LDA predicts that ordered In₀.₂₅Ga₀.₇₅S [Cm] (remark: doubtful: it includes the strain energy of another functional's geometry) has an excess enthalpy over a mechanical mixture of P63/mmc GaS and P63/mmc InS of 18.71 meV atom⁻¹.

r2SCAN+D3(BJ) gives ordered In₀.₈₇₅Ga₀.₁₂₅S [Cm] (remark: doubtful: it includes the strain energy of another functional's geometry) an excess enthalpy over a mechanical mixture of P63/mmc GaS and P63/mmc InS of 11.10 meV atom⁻¹.